Simulation summary

Within DFT (r2SCAN), Mg2IrAg2 (#139) is found to have a DOS at EF of 0.28 per eV per atom.
Within hybrid DFT (HSE06), Ca3SbP (Cmcm) is found to have a calculated minimum vertical gap between the valence and conduction bands of 1.09 eV, a calculated band-gap energy (incl. SOC) of 1.04 eV and a calculated min. direct gap (incl. SOC) of 1.05 eV.
Pd4Cu5 (#139) was studied in DFT (r2SCAN), where its Pd 4d partial density of states at the Fermi level per eV per Pd atom equals 0.61 and its Cu 3d partial density of states at the Fermi level per eV per Cu atom equals 0.16.
CoMnSc2O6 (P21/c) was studied in r2SCAN+U shifted to the HSE06 gap, where its refractive index at 589 nm at 18° to the c axis equals 2.44, its refractive index at 589 nm for light polarized at 15° to a equals 2.53 and its RI at 589 nm (along b) equals 2.58.
Within r2SCAN+U, Tutton's salt K2Fe(SO4)2·6H2O is found to have a density-of-states mass of conduction electrons of 11 m₀, an effective conduction band density of states (300 K) of 9.8e+20 cm⁻³, a separation between the lowest conduction band and the next one of the same spin of 0.00 eV, an energy separation to the opposite-spin conduction band minimum of 0.01 eV, a DOS effective mass m*_DOS (holes) of 23 m₀ and a VB effective density of states at 300 K of 2.8e+21 cm⁻³.
Ba4CuInS6 (#14) was studied in r2SCAN+rVV10 shifted to the HSE06 gap, where its zero-frequency electronic refractive index equals 2.26, its ε_inf equals 5.10, its 589 nm refractive index equals 2.38, its long-wavelength Δn equals 0.038, its birefringence (λ = 589 nm) equals 0.047 and its absorption threshold for vertical transitions at α = 1 μm⁻¹ equals 2.83 eV.
Within DFT (r2SCAN), ScIrPdZn (#216) is found to have a ΔEf of -0.8 eV per atom.
Within r2SCAN+U, CaNiCoO(PO4)2 (#6) is found to have a nearest-neighbour P–O distance of 1.50 Å, a nearest-neighbour Co–O distance of 1.67 Å, a nearest-neighbour Ni–O distance of 2.00 Å and a nearest-neighbour Ca–O distance of 2.28 Å.
Within DFT (r2SCAN), HfRh4Zn2Ga (#123) is found to have a CIE L* of 76, a CIELAB a* of -3, a CIELAB b* (+ yellow, − blue) of 1 and a CIE 1976 a,b chroma of 3.
Within r2SCAN + spin-orbit coupling, Mg2Ga2Se4S (#164) is found to have a valence-band spin splitting of 0.00 meV, a linear-in-k valence-band spin-splitting parameter of 0.00 eV Å, a spin splitting of the conduction band of 0.00 meV and a conduction-band spin-splitting coefficient α of 0.00 eV Å.
Within DFT (r2SCAN), HfNb3Sn2C2 (#156) is found to have a D(EF) with spin-orbit interaction of 0.50 per eV per atom.
Ca2TeI2 (#166) was studied in r2SCAN+rVV10, where its ΔEf equals -1.9 eV per atom.